Calculated properties

1. R32 Ni₃Se₂ (011̄2) on a F4̄3m BN (110) substrate: r²SCAN+rVV10 shortest distance across 3.06 Å, interface dipole 0.0217 eV